Simulation summary

With r²SCAN+rVV10 on rescaled PBEsol geometries, we obtain for the gold impurity atom on the (100) facet of copper (Fm-3m) (unreconstructed, with the step along [011], on the vicinal (9 -1 1) surface with terraces 11.4 Å wide, one Au per 7.6 Å of step) (remark: this method missed its lab check; the binding is too near zero to tell its sign) a step binding energy (most stable step site vs. most stable terrace site, positive if the step is favored) of 0.04 eV, a change in step energy per unit length on moving Au from the terrace to the step of -6 meV/Å, a log10 enrichment factor of the preferred step site over the preferred terrace site from dilute-limit Boltzmann statistics at 25 °C of 0.8, a log10 enrichment factor of the preferred step site over the preferred terrace site from dilute-limit Boltzmann statistics at 200 °C of 0.5 and a log10 enrichment factor of the preferred step site over the preferred terrace site from dilute-limit Boltzmann statistics at 400 °C of 0.3.